HSE06 ΔSCF on r²SCAN geometries gives a Ga atom (with a share of the trapped electrons; neighbours O at 1.91, 1.96 and 2.05 Å; nearest metal Zn at 2.49 Å; 1.65 Å from the defect) at an O vacancy holding one H (charge -1; as H on metal; the missing O was bonded to 1 Ga and 2 Zn; nearest metals Zn at 1.6 Å, Ga at 1.6 Å, Zn at 2.6 Å, Zn at 2.7 Å and Zn at 3.4 Å) in amorphous In-Ga-Zn oxide (In:Ga:Zn = 2:1:1) (remark: not checked against measurements; a learned potential made the glass; it may ionize in a larger cell; metals trap two of the electrons, and in HSE06 such forms are almost never as stable as charge +1; without the cell's charged background, about 0.2 eV higher per unit of positive charge) a Ga 2p binding energy relative to the average for gallium in the defect-free film of -0.43 eV.
LAK on r²SCAN geometries gives Zn2SnO4 (P4122) with Sb on 25% of the Sn sites (3.1×10²¹ cm⁻³) (periodic array of neutral dopants, at the undoped r2SCAN lattice, no spin-orbit coupling) (remark: not checked against measurements) an E_F − E_C (rigid-band approximation, undoped host at the same electron concentration) of 1.902 eV and a D(E_F) for rigid bands of the pure host at matched electron density of 3.5e+21 per eV per cm³.
rev-vdW-DF2 gives an ordered monolayer of the carboxylic acid C3H6O2 (R-COOH → RCOO* + H*, R = ethyl, H* on a surface anion) on bare w-ZnO(10-10) (remark: not checked against measurements; a small difference, which magnifies errors) a differential reaction energy per molecule from 2.98 to 3.98 molecules/nm² (negative = favorable) of -1.5 eV and a differential reaction energy per molecule from 3.98 to 4.47 molecules/nm² (negative = favorable) of -1.1 eV.
HISS + transition-state theory with a kT/h prefactor predicts that an interfacial Si dangling bond with two Si and one O neighbours at SiO2 on Si0.75Ge0.25(001) coherently strained to Si (0.7 Å into the Si0.75Ge0.25 from interface 2, total charge +1, reaction: Si-F → bare Si + F in a nearby bond) (remark: one path at one site in one model; more than one step, with one saddle converged; not checked against measurements) has a log₁₀ of the backward reaction rate constant, s⁻¹, at 125 °C of -6.1 and a log₁₀ of the backward reaction rate constant, s⁻¹, at 400 °C of 1.9.